Computed values

Task: estimate the PBEsol result for a Cu5Ru(100) slab (C2/m, #12) (3.8 Å thick film).
Answer: surface energy 1.95 J m-2

Task: estimate the PBEsol result for Ru substituting for Sb in a sheet of AgSbGa2S5 (1 in 4) (remark: doubtful).
Answer: WF 4.18 eV

Q: What does r2SCAN give for a Co4Ge6Zr(001) slab (I-42m, #121) (12.8 Å thick film)?
A: The average nearest-neighbor distance ⟨d_NN⟩ is 2.342 angstrom, the height difference between the highest and lowest nuclei in the film is 12.33 angstrom and the smallest interatomic separation is 2.228 angstrom.

Task: estimate the PBEsol+DMFT result for Mg_{Mn} in AlMn2 (I4/mmm, #139) (sublattice concentration 1/18).
Answer: highest long-lived on-site d-electron moment in the paramagnetic (PM) phase 0.581 μB and highest instantaneous on-site magnetic moment of the d electrons 2.054 μB

Q: What does r²SCAN+rVV10 give for Ag3Ba2GaIn4 (C222, #21)?
A: The N(E) within ~0.4 eV of E_F is 0.519 states/eV per atom.

Task: estimate the HSE06 result for La_{Ni}⁰ (site 2 of 3) in GeLa2Ni4Si3 (P-4m2, #115) (simulation box of 30 atoms).
Answer: N(E) within ~0.4 eV of E_F 0.366 states/eV per atom

Task: estimate the HISS result for Vac_{Ca}⁰ in AlAuCaSr (Amm2, #38) (simulation box of 24 atoms).
Answer: N(E) within ~0.4 eV of E_F 0.581 states/eV per atom

Q: What does HSE06 give for Ba2F6OTi (Cc, #9)?
A: The computed widest band gap in the vicinity of the Fermi level is 5.790 eV and the computed electronic gap between occupied and empty levels is 5.790 eV.